Computed values

At the r2SCAN meta-GGA level, Cr2NiTe4 (space group Fd-3m) shows a states at the Fermi level per eV per atom of its element (Ni 3d) of 1.59, a states at the Fermi level per eV per atom of its element (Cr 3d) of 0.34, a states at the Fermi level per eV per atom of its element (Te 5s) of 0.019 and a states at the Fermi level per eV per atom of its element (Te 5p) of 0.40. At the r2SCAN meta-GGA level, Zn2Au4AgMg (space group R-3m) shows an elastic constant (C11) of 165 GPa, an elastic constant (C12) of 104 GPa, an elastic constant (C13) of 89.9 GPa, an elastic constant (C33) of 175 GPa, an elastic constant (C44) of 16.3 GPa and an elastic constant (C14) of -22.2 GPa. At the r2SCAN meta-GGA level, ordered CoGa0.2Al0.8 (space group P4/mmm) shows an energy of formation of -0.47 eV/atom. According to r2SCAN meta-GGA, MgSc2SiC (space group P4/mmm) has an absorption of a small sphere in water (400 to 700 nm) of 12 μm²/μm³ and an absorption of a small sphere in water (700 to 1350 nm) of 4.3 μm²/μm³. At the r2SCAN meta-GGA level, Ni2ZrSc3 (space group Pmc2_1) shows a wavelength (dip in reflectance) of 460 nm and a reflectance (dip in reflectance) of 45 %. According to r2SCAN meta-GGA, Ga4Zn4Ba3 (space group Immm) has a nearest neighbours (Ga–Ga) of 2.58 Å, a nearest neighbours (Zn–Ga) of 2.63 Å and a nearest neighbours (Ba–Zn) of 3.44 Å. At the r²SCAN+U level, MnMg30BaO32 (space group P4/mmm) shows a nearest neighbours (Mg–O) of 1.90 Å, a nearest neighbours (Mn–O) of 2.15 Å and a nearest neighbours (Ba–O) of 2.38 Å. According to r2SCAN meta-GGA, Cu3Zn2Al2 (space group R-3m) has a states at the Fermi level of 0.26 per eV per atom. At the r²SCAN+rVV10 level, C13H14Br2Ti (space group C2/c) shows an energy above hull of 114 meV/atom, a cohesive energy of 4.88 eV/atom and a density of 2.00 g/cm³. According to r2SCAN meta-GGA, AlRu4Sc3 (space group Pmmm) has a field gradient Vzz (Al) of 0.69 ×10²¹ V/m², a field gradient's asymmetry (Al) of 0.33, a quadrupole coupling size (Al) of 2.46 MHz and a highest NQR line (Al) of 0.723 MHz. According to r²SCAN+U, SnMn5O8 (space group P1) has an energy of formation of -1.94 eV/atom. At the r2SCAN meta-GGA level, CuMgF6 (space group R-3) shows a field gradient Vzz (Cu) of -12.8 ×10²¹ V/m², a field gradient's asymmetry (Cu) of 0.13, a quadrupole coupling size (Cu) of 68.3 MHz, a highest NQR line (Cu) of 34.3 MHz, a field gradient Vzz (Mg) of -1.53 ×10²¹ V/m² and a field gradient's asymmetry (Mg) of 0.11.